r2SCAN meta-GGA gives Sn4Ga3PdBa2 (P-4m2) an average Ba Bader charge of 1.27 e, an average Pd Bader charge of -0.79 e, an average Ga Bader charge of -0.24 e and an average Sn Bader charge of -0.26 e.